Computed values

The etch step (*N)2Si(OH)2 + H2O(g) + H2O(g) → (*N)Si(OH)3 + *NH + H2O(g) (H2O breaking the Si-N back bond, with a second H2O as the proton's relay; once the site has reacted with 1 H2O) on amorphous Si3N4 with 4.3 NH2 and 4.3 NH per nm² (at the Si that starts bonded to O at 1.65, O at 1.66, N at 1.74 and N at 1.74 Å, whose 1.74 Å bond breaks, 1.16 nm² cell) was studied in r2SCAN+rVV10 (remark: its edge-sharing tetrahedra may be unusually reactive; one patch of a glass that a learned potential made; one site of one small amorphous model; the surface is metastable, as it has a lower form), where its length of the new Si-O bond in the product equals 1.64 Å and its length of the new N-H bond in the product equals 1.01 Å. The reaction O-SiH2(NEt2)* + O3 → O-SiH(NEt2)(OOOH)* (oxidant's insertion; following O-H* + SiH2(NEt2)2 → O-SiH2(NEt2)* + HNEt2; the grafted Si is bonded to one O of the surface) on silanol-terminated SiO2(101) in the α-cristobalite structure, α_OH = 4.9 OH/nm² (single silanols only) (1.63 nm² cell) was studied in r2SCAN+rVV10, where its length of the new Si-O bond in the product equals 1.69 Å and its length of the new H-O bond in the product equals 1.00 Å.